Simulation summary

At the ωB97M-V//ωB97X-D3(BJ) level, dissociative electron attachment to gas-phase SiFI yielding F⁻ and SiI (remark: not checked against measurements) shows a thermochemical reaction threshold ΔE(0 K) of 2.88 eV.
According to r²SCAN-D4//ωB97X-D3(BJ), dissociative electron attachment to gas-phase SnFBr3 yielding F⁻ and SnBr3 (remark: not checked against measurements) has a thermochemical reaction threshold ΔE(0 K) of 1.17 eV.
According to B2GP-PLYP-D3(BJ)//ωB97X-D3(BJ), dissociative electron attachment to gas-phase ReO(NH2) yielding O⁻ and Re(NH2) (remark: not checked against measurements) has a thermochemical reaction threshold ΔE(0 K) of 5.59 eV.
According to CCSD(T)//ωB97X-D3(BJ), electron-attachment-induced dissociation of gaseous PtO into Pt⁻ and a neutral oxygen atom (remark: not checked against measurements; some of this molecule's thresholds have a large triples correction; includes a large, rough spin-orbit shift) has a thermochemical reaction threshold ΔE(0 K) of 1.91 eV.
According to r²SCAN-D4//ωB97X-D3(BJ), the gas-phase dissociative ionization e⁻ + GeH2(NMe3) → GeH2⁺ (as loosely held pieces) + NMe3 + 2 e⁻ (remark: not checked against measurements) has a thermochemical reaction threshold ΔE(0 K) of 10.18 eV.
According to ωB97M-V//ωB97X-D3(BJ), the gas-phase dissociative electron attachment e⁻ + CHCl=CHCl → CHClCCl + H⁻ (parent molecule: (Z)-1,2-dichloroethylene) (remark: not checked against measurements) has a thermochemical reaction threshold ΔE(0 K) of 3.91 eV.
According to PBE0-D3(BJ)//ωB97X-D3(BJ), the gas-phase dissociative electron attachment e⁻ + SnHCl3 → SnCl3 + H⁻ (remark: not checked against measurements) has a thermochemical reaction threshold ΔE(0 K) of 2.21 eV.
At the B2GP-PLYP-D3(BJ)//ωB97X-D3(BJ) level, HfH⁺ formation from gas-phase HfHF (e⁻ + HfHF → HfH⁺ + F + 2e⁻) (remark: not checked against measurements) shows a thermochemical reaction threshold ΔE(0 K) of 13.52 eV.
At the r²SCAN-D4//ωB97X-D3(BJ) level, the electron-impact fragmentation of Nb(SH)4 gas into the positive ion Nb(SH)3⁺ and the negative ion SH⁻ (remark: not checked against measurements) shows a thermochemical reaction threshold ΔE(0 K) of 8.59 eV.
According to ωB97M-V//ωB97X-D3(BJ), the gas-phase dissociative ionization e⁻ + AsMe2(SMe) → AsMe(SMe)⁺ + CH3 + 2 e⁻ (remark: not checked against measurements) has a thermochemical reaction threshold ΔE(0 K) of 9.68 eV.
At the CCSD(T)//ωB97X-D3(BJ) level, dissociative ionization of gaseous InBr3(CO) to InBr3⁺ + CO + 2e⁻ by electron impact (remark: not checked against measurements) shows a thermochemical reaction threshold ΔE(0 K) of 10.56 eV.
At the PBE0-D3(BJ)//ωB97X-D3(BJ) level, gas-phase NH2⁺ formation via e⁻ + ZrCl3(NH2) → ZrCl3 + NH2⁺ + 2e⁻ (remark: not checked against measurements) shows a thermochemical reaction threshold ΔE(0 K) of 15.26 eV.
According to r²SCAN-D4//ωB97X-D3(BJ), the dipolar dissociation (DD) channel e + TiH2F → F⁻ + [TiH2]⁺ + e (gas phase, rearranged cation) (remark: not checked against measurements) has a thermochemical reaction threshold ΔE(0 K) of 9.99 eV.
According to r²SCAN-D4//ωB97X-D3(BJ), the electron-impact fragmentation of MoOF3 gas into the cation MoF3⁺ and the atomic anion O⁻ (remark: not checked against measurements) has a thermochemical reaction threshold ΔE(0 K) of 14.08 eV.
At the r²SCAN-D4//ωB97X-D3(BJ) level, the gas-phase DEA channel SnH3(CH=CH2) + e⁻ → C2H3⁻ + SnH3 (remark: not checked against measurements) shows a thermochemical reaction threshold ΔE(0 K) of 2.48 eV.
According to CCSD(T)//ωB97X-D3(BJ), the gas-phase ion-pair formation e⁻ + GeMe2Br2 → GeMe2Br⁺ + Br⁻ + e⁻ (remark: not checked against measurements) has a thermochemical reaction threshold ΔE(0 K) of 7.26 eV.
According to r²SCAN-D4//ωB97X-D3(BJ), the electron-impact fragmentation of BFI2 gas into the cation BFI⁺ and the atomic anion I⁻ (remark: not checked against measurements) has a thermochemical reaction threshold ΔE(0 K) of 7.85 eV.
According to r²SCAN-D4//ωB97X-D3(BJ), the gas-phase dissociative electron attachment e⁻ + TiCl(OMe)2 → Ti(OMe)2⁻ + Cl (remark: not checked against measurements) has a thermochemical reaction threshold ΔE(0 K) of 4.68 eV.
According to PBE0-D3(BJ)//ωB97X-D3(BJ), the gas-phase dissociative ionization e⁻ + ZnMe(iBu) → Zn(iBu)⁺ + CH3 + 2 e⁻ (remark: not checked against measurements) has a thermochemical reaction threshold ΔE(0 K) of 9.72 eV.
According to B2GP-PLYP-D3(BJ)//ωB97X-D3(BJ), the dissociative (e,2e) ionization of gas-phase Hf(OH) to Hf⁺ and neutral OH (remark: not checked against measurements; an atom's spin-orbit lowering may be too small) has a thermochemical reaction threshold ΔE(0 K) of 12.17 eV.
According to CCSD(T)//ωB97X-D3(BJ), the electron-impact fragmentation of PtBr3 gas into the cation PtBr2⁺ and the atomic anion Br⁻ (remark: not checked against measurements; a ground state's spin is unsure) has a thermochemical reaction threshold ΔE(0 K) of 8.31 eV.
At the ωB97M-V//ωB97X-D3(BJ) level, the gas-phase dissociative electron attachment e⁻ + HfCpF2 → HfF2⁻ + Cp (remark: not checked against measurements) shows a thermochemical reaction threshold ΔE(0 K) of 3.45 eV.
According to CCSD(T)//ωB97X-D3(BJ), the gas-phase ion-pair formation e⁻ + InHMe2 → InHMe⁺ + CH3⁻ + e⁻ (remark: not checked against measurements) has a thermochemical reaction threshold ΔE(0 K) of 8.92 eV.
According to B2GP-PLYP-D3(BJ)//ωB97X-D3(BJ), the gas-phase dissociative electron attachment e⁻ + AlPhCl → AlCl⁻ + Ph (remark: not checked against measurements) has a thermochemical reaction threshold ΔE(0 K) of 1.90 eV.
At the B2GP-PLYP-D3(BJ)//ωB97X-D3(BJ) level, the gas-phase dissociative ionization e⁻ + TaH2Cl → TaHCl + H⁺ + 2 e⁻ (remark: not checked against measurements; a ground state's spin is unsure) shows a thermochemical reaction threshold ΔE(0 K) of 16.77 eV.
According to B2GP-PLYP-D3(BJ)//ωB97X-D3(BJ), the gas-phase dissociative electron attachment e⁻ + AlMe(NMe2) → AlMe + NMe2⁻ (remark: not checked against measurements) has a thermochemical reaction threshold ΔE(0 K) of 1.97 eV.
At the ωB97M-V//ωB97X-D3(BJ) level, the gas-phase DEA pathway from CF3OH to the fragment anion OH⁻ and its neutral counterpart CF3 (parent molecule: trifluoromethanol) (remark: not checked against measurements) shows a thermochemical reaction threshold ΔE(0 K) of 3.20 eV.
According to B2GP-PLYP-D3(BJ)//ωB97X-D3(BJ), the gas-phase ion-pair formation e⁻ + MoO2Cl2(SMe2) → MoOCl2(SMe2)⁺ + O⁻ + e⁻ (remark: not checked against measurements) has a thermochemical reaction threshold ΔE(0 K) of 11.55 eV.
At the r²SCAN-D4//ωB97X-D3(BJ) level, the gas-phase dissociative electron attachment e⁻ + In(EtCp)Me2 → In(EtCp)Me⁻ (rearranged) + CH3 (remark: not checked against measurements) shows a thermochemical reaction threshold ΔE(0 K) of 0.56 eV.
According to B2GP-PLYP-D3(BJ)//ωB97X-D3(BJ), the H-loss channel forming Si(OH)3⁻ in DEA to gaseous SiH(OH)3 (remark: not checked against measurements) has a thermochemical reaction threshold ΔE(0 K) of 2.80 eV.
According to PBE0-D3(BJ)//ωB97X-D3(BJ), the dipolar dissociation (DD) channel e + MoH2F3 → F⁻ + [MoH2F2]⁺ + e (gas phase, rearranged cation) (remark: not checked against measurements) has a thermochemical reaction threshold ΔE(0 K) of 10.06 eV.
At the ωB97M-V//ωB97X-D3(BJ) level, the gas-phase dissociative electron attachment e⁻ + 1-C4H8 → allyl + CH3⁻ (parent molecule: 1-butene, allyl: allyl radical) (remark: not checked against measurements) shows a thermochemical reaction threshold ΔE(0 K) of 3.13 eV.